Simulation summary

- Mg₄Pt₅Ti (space group No. 123): DFT (r2SCAN) sizes of spin moments (with spin-orbit coupling, Ti) 0.57 μB, net spin moment (with spin-orbit coupling) 0.78 μB per formula unit
- CrCuTe₄ (space group No. 12): r²SCAN+rVV10 sizes of spin moments (with spin-orbit coupling, Cr) 3.07 μB
- CCo₂SiYb₂ (space group No. 71): DFT (r2SCAN) sizes of spin moments (with spin-orbit coupling, Yb) 0.17 μB, sizes of spin moments (with spin-orbit coupling, Co) 0.44 μB
- Nb₄Ta₅Ti (space group No. 123): DFT (r2SCAN) sizes of spin moments (with spin-orbit coupling, Ti) 0.83 μB
- FeHf₂Ru (space group No. 123): DFT (r2SCAN) sizes of spin moments (with spin-orbit coupling, Fe) 1.13 μB
- Ba2MnNpS5 (space group Cmc21): r²SCAN+rVV10 sizes of spin moments (with spin-orbit coupling, Mn) 4.02 μB, sizes of spin moments (with spin-orbit coupling, Np) 2.76 μB
- MnSnVSe3 (space group Cmcm): DFT (r2SCAN) sizes of spin moments (with spin-orbit coupling, Mn) 3.96 μB, sizes of spin moments (with spin-orbit coupling, V) 2.07 μB
- KAmO3 (space group Pm-3m): DFT (r2SCAN) sizes of spin moments (with spin-orbit coupling, Am) 3.76 μB
- IrLu₆O₁₂ (space group No. 148): DFT (r2SCAN) sizes of spin moments (with spin-orbit coupling, Ir) 1.12 μB
- Co₈Hf₃In (space group No. 156): DFT (r2SCAN) sizes of spin moments (with spin-orbit coupling, Hf) 0.29 μB, net spin moment (with spin-orbit coupling) 10.42 μB per formula unit
- Cs₄F₇Pu (space group No. 12): r²SCAN+U sizes of spin moments (with spin-orbit coupling, Pu) 4.20 μB, net spin moment (with spin-orbit coupling) 4.86 μB per formula unit
- S₆Tl₃U₂V (space group No. 12): DFT (r2SCAN) sizes of spin moments (with spin-orbit coupling, U) 2.11 μB, sizes of spin moments (with spin-orbit coupling, V) 2.39 μB, net spin moment (with spin-orbit coupling) 7.72 μB per formula unit
- Cs₂PuTe₆U₂ (space group No. 12): r²SCAN+rVV10 sizes of spin moments (with spin-orbit coupling, U) 2.35 μB, sizes of spin moments (with spin-orbit coupling, Pu) 4.78 μB, net spin moment (with spin-orbit coupling) 9.65 μB per formula unit
- AgFe₂Pt₉ (space group No. 123): DFT (r2SCAN) sizes of spin moments (with spin-orbit coupling, Fe) 3.55 μB, net spin moment (with spin-orbit coupling) 9.42 μB per formula unit
- AmCl₆Cs (space group No. 166): r²SCAN+rVV10 sizes of spin moments (with spin-orbit coupling, Am) 4.45 μB
- FeGe₄Pt₃Y₂ (space group No. 115): DFT (r2SCAN) sizes of spin moments (with spin-orbit coupling, Fe) 2.83 μB
- K₃PuSe₆Y₂ (space group No. 12): r²SCAN+rVV10 sizes of spin moments (with spin-orbit coupling, Pu) 4.65 μB, net spin moment (with spin-orbit coupling) 4.86 μB per formula unit
- Ta2MnNi9 (space group P4/mmm): DFT (r2SCAN) sizes of spin moments (with spin-orbit coupling, Mn) 3.86 μB
- Ac₃Mn₂NaO₉ (space group No. 164): r²SCAN+U sizes of spin moments (with spin-orbit coupling, Mn) 2.50 μB
- Br₂Cl₄K₂Pu (space group No. 12): r²SCAN+rVV10 sizes of spin moments (with spin-orbit coupling, Pu) 3.68 μB, net spin moment (with spin-orbit coupling) 3.86 μB per formula unit
- Pt₄Rh₄Ru (space group No. 139): DFT (r2SCAN) sizes of spin moments (with spin-orbit coupling, Ru) 0.93 μB, sizes of spin moments (with spin-orbit coupling, Rh) 0.32 μB, sizes of spin moments (with spin-orbit coupling, Pt) 0.13 μB, net spin moment (with spin-orbit coupling) 2.69 μB per formula unit
- O₆PbRu₂ (space group No. 162): DFT (r2SCAN) sizes of spin moments (with spin-orbit coupling, Ru) 1.33 μB
- K₄O₁₂Pu₃Sr (space group No. 148): r²SCAN+U sizes of spin moments (with spin-orbit coupling, Pu) 1.75 μB, net spin moment (with spin-orbit coupling) 5.62 μB per formula unit
- Mg₆MnPt₅ (space group No. 71): DFT (r2SCAN) sizes of spin moments (with spin-orbit coupling, Mn) 4.03 μB, net spin moment (with spin-orbit coupling) 3.73 μB per formula unit